First-principles data

When the (110) face of zinc-blende BN (6.4 Å thick film) is calculated with DFT-PBEsol, the electron affinity is 4.45 eV. Measurements on BN (cubic, F-43m) find an electron affinity of -0.3 eV.

When a substitutional Si impurity at the B site (SiB) in rhombohedral AlBSb₂ (R3m, rhombohedral) (1/7 substitution) is calculated with DFT-PBEsol, the substitution energy is -0.57 eV.

We ran DFT-PBE on the (11-20) surface of Ca2F3Cl (R3m) (7.8 Å film) and found that its surface energy is 0.45 J/m2.

When the (112̄0) face of rhombohedral Ti₂CO (R3̄m, rhombohedral) (9.0 Å thick film) is calculated with DFT-PBE, the density of states within about 0.2 eV of the Fermi level is 0.359 states/eV per atom.

When a (0001)-oriented film of La (thickness ≈ 12 Å) is calculated with DFT-PBEsol, the work function is 3.32 eV.

We ran r²SCAN+D3(BJ) on a 2D sheet of monoclinic HfZrS₃Te (Cm, monoclinic) (3-layer) and found that its mean distance to the nearest neighbour is 2.599 Å, its height between the outermost atoms is 15.91 Å and its mean spacing of the layers is 6.297 Å.

We ran DFT-PBEsol on a substitutional N impurity at the O site (NO) (5-fold site) in double perovskite Sr₂CuTeO₆ (N doping level: 8.33%) (remark: doubtful: the moment doesn't fit the electron count, so bands are partly filled on this k-mesh) and found that its net spin moment of the cell is 1.24 μB and its largest spin moment on one atom is 0.591 μB.

We ran DFT-HSE06 on a substitutional Al impurity at the Ti site (AlTi) (site 2 of 2) in orthorhombic HfZrTi₂O₈ (Imm2, orthorhombic) (Al doping level: 25%) and found that its calculated widest gap near the Fermi level is 3.088 eV, its calculated gap between filled and empty levels is 0.000 eV and its largest spin moment on one atom is 0.227 μB.